Computed values

MgAg4Al2 (R-3m), Sn substituting for Mg, 1 in 4 by PET-OMAD-S (machine-learned potential) -> substitution energy E_sub 1.19 eV
TlMnAlF6 (P312) by DD-r2SCANH -> calculated largest E_g near the Fermi energy 8.291 eV, calculated ε(lowest unoccupied) − ε(highest occupied) 8.291 eV, maximum site-projected spin moment 4.691 μ_B
Rh4Ni (R-3m), (0001) surface, thickness t = 10.7 Å by GGA-PBEsol -> surface energy σ 2.51 J/m2
Ruddlesden-Popper Ba2ZrO4 (I4/mmm), silicon-on-oxygen substitution (next to 1 Zr), 1 out of 20 by r2SCAN+rVV10 -> substitution energy E_sub 8.95 eV
Li3CeSb2 (P-3m1) by PBEsol+SOC -> maximum site-projected spin moment 0.811 μ_B, largest single-atom μ_orb (magnitude) 0.715 μ_B
MgCN2 (I-42d) by CHGNet 0.3.0 (machine-learned potential) -> V/N 14.3 Å³/atom
potassium biselenite (P-1) by HSE -> calculated bandgap energy 5.85 eV
Hf4Ti2CN5 (P1) by r²SCAN -> DOS within ~0.4 eV of E_F 0.310 states/eV per atom
MgY2S3 (I4/mmm), (001) surface, thickness t = 8.2 Å by r²SCAN -> surface energy σ 1.00 J/m2
Sr3Ta2O7 (I4/mmm), neutral interstitial boron atom, 24 atoms/cell by GGA-PBEsol -> DOS within ~0.4 eV of E_F 0.137 states/eV per atom
CaAg2Sn (Pmmn), (100) surface, 12.2 Å film by HISS (remark: doubtful: it includes the strain energy of another functional's geometry) -> surface energy σ 0.71 J/m2
RbNa5As2 (Immm), (010) surface, thickness t = 13.4 Å by MACE-MPA-0 (machine-learned potential) -> surface energy σ 0.22 J/m2
Y2NBi (P4/nmm) by MACE-MPA-0 (machine-learned potential) -> V/N 23.3 Å³/atom
CsCl-type ScZn, (110) surface, thickness t = 14.0 Å by DFT-LDA -> E_vac − E_F 4.04 eV
La3YPt8 (Cm), hafnium-on-lanthanum substitution (next to 4 La and 12 Pt), 1 out of 9 by r²SCAN -> a-axis lattice constant 9.503 Å, lattice constant b 5.491 Å, c 9.499 Å, mean dopant–neighbour distance over the 16 closest atoms 3.248 Å, relative change in volume per atom -0.820 %
BeZn3SeTe3 (Cm), (010) surface, thickness t = 4.1 Å by GGA-PBEsol -> CBM depth below vacuum 2.87 eV
HfZr3S6Se2 (P2/m), vanadium-on-zirconium substitution (site 3 of 3), 1 out of 6 by rVV10 -> substitution energy E_sub 2.69 eV
Ca4Pd2CuAgP4 (Imm2) by r²SCAN -> volumetric mass density 4.662 g cm⁻³, average nearest-neighbor distance 2.586 Å, a-axis lattice constant 4.094 Å, lattice constant b 16.35 Å, c 7.112 Å, average bond length from Cu to its 3 closest atoms 2.288 Å
Fe8Co2Si (C2/m), (001) surface, 11.9 Å film by r2SCAN+rVV10 -> magnetic moment per atom 2.29 μB per atom
K2TlBr3 (Immm), (010) surface, thickness t = 6.5 Å by GGA-PBEsol -> CBM depth below vacuum 1.63 eV
CaCu2Zn2 (I4/mmm), Ag substituting for Zn, 1 in 10 by WC -> DOS within ~0.4 eV of E_F 0.434 states/eV per atom
lead polonide (Fm-3m), neutral lead antisite on the polonium site, Po-rich limit, 32-atom supercell by DFT-LDA (remark: doubtful) -> formation enthalpy 1.79 eV
TaW3, (010) film, about 9 Å thick ({110} on the underlying cubic axes), with Nb for the outermost Ta by r²SCAN -> DOS within ~0.2 eV of E_F 0.619 states/eV per atom
GaGe2Bi (I-42d), (110) surface, 8.5 Å film by WC (remark: doubtful: it includes the strain energy of another functional's geometry) -> surface energy σ 0.66 J/m2
MgZn3O4 (I4/mmm), (100) surface, thickness t = 10.6 Å by HSE -> IP 5.63 eV
BaAg2BiP (P4/nmm), magnesium-on-silver substitution (4-fold site), 1 out of 16 by GGA-PBEsol -> DOS within ~0.4 eV of E_F 0.227 states/eV per atom
HfSnS2Te2 (P-3m1) by HSE12s (remark: doubtful) -> DOS within ~0.4 eV of E_F 0.141 states/eV per atom
La2Pd3InGa4 (C222), aluminum-on-gallium substitution (site 1 of 3), 1 out of 12 by GGA-PBEsol -> substitution energy E_sub -0.08 eV
MgGeNb2O8 (Cm), Ti substituting for Nb (site 2 of 2), 1 in 8 by r²SCAN (remark: doubtful: the run may have ended in a false, metastable or unconverged electronic or spin state) -> total magnetization of the cell 0.010 μ_B
W3Mo4 (I4/mmm), neutral molybdenum-site vacancy (site 2 of 2), Mo-rich limit, 35-atom supercell by MS-PBEl (remark: doubtful: it includes the strain energy of another functional's geometry) -> formation enthalpy 3.51 eV
Ca2ScPd3 (P4/mmm), (101) surface, thickness t = 9.6 Å by GGA-PBEsol -> E_vac − E_F 3.33 eV
GeSi3C (R3m), gallium-on-silicon substitution (site 3 of 6), 1 out of 18 by HSE -> substitution energy E_sub 0.82 eV